{"compound": "a-InGaZnO₄ (low density, 5.53 g/cc)", "system": "O atom (bonded to 4 In at 2.10 to 2.33 Å), quenched sample no. 8, free of defects", "method": "LAK on r²SCAN geometries", "remark": "such values missed their lab check; a learned potential made the glass", "quadrupole coupling C_Q of ¹⁷O [MHz]": 2.09}